DFT results

When Zn on Si's site next to interstitial Cu in diamond cubic Si (Fd-3m) (charge 0, spin 1/2, about Cs symmetry, nucleus: Cu with 1 Zn at 2.32 Å and 7 Si at 2.52 to 2.89 Å, part of the defect, 2.53 Å from the atom with the most spin) is calculated with HSE06 (remark: transition-metal guests' couplings missed their lab check; much of the isotropic part may be the PAW potential's error; the orbital term is left out, and may be large), the isotropic ⁶³Cu hyperfine coupling a is -95.1 MHz.

We ran HSE06 on a complex of Cu in an interstitial position and Al replacing Si in α-quartz SiO₂ (P3₂21, No. 154) (charge +1, spin 1/2, about C1 symmetry, nucleus: Cu with 3 O at 1.86 to 1.99 Å, part of the defect and with the most spin) (remark: transition-metal guests' couplings missed their lab check; much of the isotropic part may be the PAW potential's error; the orbital term is left out, and may be large) and found that its isotropic ⁶³Cu hyperfine coupling a is -61.0 MHz.

We ran HSE06 on Cu on Zn's site next to a vacancy of Zn in wurtzite ZnO (P63mc) (charge +1, spin 2, about C1 symmetry, nucleus: Cu with 4 O at 1.82 to 1.94 Å, part of the defect and with the most spin) (remark: transition-metal guests' couplings missed their lab check; the ground state is unsure; sensitive to the k-mesh; much of the isotropic part may be the PAW potential's error; the orbital term is left out, and may be large) and found that its isotropic ⁶³Cu hyperfine coupling a is -126 MHz.

We ran HSE06 on Cu replacing Ti in anatase TiO₂ (I4₁/amd, No. 141) (charge -2, spin 1/2, about C2v symmetry, nucleus: Cu with 6 O at 1.95 to 2.32 Å, part of the defect and with the most spin) (remark: transition-metal guests' couplings missed their lab check; much of the isotropic part may be the PAW potential's error; the orbital term is left out, and may be large) and found that its isotropic ⁶³Cu hyperfine coupling a is -255 MHz.